According to r2SCAN+rVV10, a 2-atom Mo cluster on Si(111), with one CH3 on each top Si atom (lowest form found, unreacted with the surface) (remark: this method missed its lab check; rests on an intact structure that is metastable against reacting with the surface) has an excess energy per atom relative to the bulk metal of 4.51 eV and an Eb/n relative to isolated gas-phase atoms (positive = bound) of 1.48 eV.